Computed values

Crystal  Space group  Functional  net spin moment [μB/atom]
LiBaN2  Amm2  DFT-r2SCAN  0.00